{"compound": "Co4B2S6O25", "space_group": "P-1", "method": "r²SCAN+U", "electron density of states mass [m_e]": 19, "effective density of conduction states at 300 K [per cm³]": 2e+21, "distance to the next conduction band of its spin [eV]": 0.03, "distance to the conduction bottom of the other spin [eV]": 0.09, "hole mass [m_e]": 17, "hole density of states mass [m_e]": 9.1}